| compound | space group | system | method | ⟨d<sub>NN</sub>⟩ [angstrom] | film thickness t from the outermost nuclear positions [angstrom] | smallest interatomic separation [angstrom] |
|---|---|---|---|---|---|---|
| Mn<sub>2</sub>Fe<sub>5</sub> intermetallic | P-1, triclinic | (100) surface, 8.7 Å thick film | DFT (r2SCAN) | 2.495 | 8.616 | 2.413 |